Computed values

At the rev-vdW-DF2 level, Ru(CO)4(ads) → Ru(CO)3(ads) + CO(ads) on Ru(0001) (remark: it probably has a faster way to split; an earlier saddle may be higher) shows a r(Ru···O) of the scissile bond in the transition structure of 2.75 Å, a magnitude of the imaginary vibrational wavenumber at the saddle point, slab kept rigid of 9 1/cm, a net charge on the adsorbate at the saddle point (Bader partitioning) of -0.77 e and a ZPE difference between transition state and initial state of 0.01 eV.